Computed values

An O atom (neighbours Ga at 1.81 Å (which has 4 O), Ga at 1.83 Å (4 O), Zn at 2.01 Å (4 O)) in a-GaZnO (Ga:Zn = 1:2) (pristine structure from quench run 3, 1 eV line broadening, absolute energy scale set by the measured peak of ZnO) was studied in r²SCAN with a full core hole (remark: such values missed their lab check; a learned potential made the glass), where its O K-edge absorption threshold (taken at a cross-section of 0.25 Mb) equals 532.62 eV, its O K-edge absorption centroid position in the 528–548 eV window equals 538.68 eV and its X-ray energy at which the O K-edge absorption has its only peak equals 535.3 eV.

Within a mean-field microkinetic model on optB88-vdW//rev-vdW-DF2 (worse than guessing on published processes), thermal ALD of Ir on Ir(100) from IrF6, then Si2H6 (doses: 10 Pa for 2 s then 100 Pa for 10 s, with 5 s purges) (remark: this model missed its lab check; some by-products' volatility is assumed; the window has gaps) is found to have a T_low of the atomic layer deposition window, scanned from 50 to 400 °C of 175 °C and an upper temperature limit of the ALD window (scanned from 50 to 400 °C) of 400 °C.

Within r2SCAN meta-GGA, rutile GeO2 (P42/mnm) with Si on 6.25% of the Ge sites (2.2×10²¹ cm⁻³) (periodic array of neutral dopants, at the undoped r2SCAN lattice, no spin-orbit coupling) (remark: not checked against measurements) is found to have a doping-induced valence band edge shift (aligned at the host cores) of 0.041 eV, a spectral weight retained by the valence band edge of 99 %, a Si character of the VBM of 0.0 %, a ΔEC on doping (host-core aligned) of 0.048 eV, a Bloch spectral weight of the CB edge of 99 % and an atom-projected weight of Si at the conduction band edge EC of 1.8 %.

a C vacancy near the SiO2/4H-SiC(1-100) interface (2.1 Å into the 4H-SiC from interface 2, at a site bonded to 4 Si, Fermi level at the VBM of 4H-SiC, against graphite) was studied in HSE06 hybrid DFT (remark: one site in one model; not checked against measurements), where its formation energy for a defect charge of 0 equals 4.64 eV, its formation energy for a defect charge of -1 equals 7.27 eV and its formation energy for a defect charge of -2 equals 10.17 eV.